First-principles data

- lithium barium nitride (LiBa3N) (space group No. 194), neutral nitrogen monovacancy (VN), 30 atoms/cell: DFT (r2SCAN) density of electronic states g(E) within roughly 0.4 eV on either side of the Fermi level 0.871 states/eV per atom
- LaRhIn5 intermetallic (space group No. 123), mercury at the indium position (HgIn) (12-fold site), 1-in-20 replacement: DFT (r2SCAN) density of electronic states g(E) within roughly 0.4 eV on either side of the Fermi level 0.338 states/eV per atom
- Pd6AlBBi (space group No. 174), neutral boron self-interstitial (B_i), 27 atoms/cell: DFT (PBEsol) density of electronic states g(E) within roughly 0.4 eV on either side of the Fermi level 0.277 states/eV per atom
- iridium platinum silicide (IrPtSi2) (space group No. 31), (100) slab, 3.5 Å slab: rev-vdW-DF2 density of electronic states g(E) within roughly 0.4 eV on either side of the Fermi level 0.625 states/eV per atom
- tantalum titanium silicide (TaTi3Si4) (space group No. 47): WC density of electronic states g(E) within roughly 0.4 eV on either side of the Fermi level 0.599 states/eV per atom
- Fe3GeC (space group No. 221): DFT (PBEsol) density of electronic states g(E) within roughly 0.4 eV on either side of the Fermi level 0.942 states/eV per atom
- pyrite-type platinum diantimonide, neutral antimony monovacancy (VSb), 24 atoms/cell: rev-vdW-DF2 density of electronic states g(E) within roughly 0.4 eV on either side of the Fermi level 0.280 states/eV per atom
- rock-salt ScN (space group Fm-3m), Sn substituting for Sc, 1 in 16: DFT (PBEsol) density of electronic states g(E) within roughly 0.4 eV on either side of the Fermi level 0.074 states/eV per atom